DFT results

- step MoF5* + SiCl3* → MoF4* + SiCl3F* on the Mo/Si-terminated (110) facet of tetragonal MoSi2: RPBE//rev-vdW-DF2 (remark: this method puts whole depositions too far uphill) ΔE_r (each adsorbed species calculated separately) -0.87 eV
- splitting of surface-bound C6H6 into surface-bound cyclo[CCHCHCHCHCH] and one H adatom on the (100) face of rhodium: optB88-vdW//rev-vdW-DF2 (remark: not checked against measurements) ΔE_r (each adsorbed species calculated separately) 0.97 eV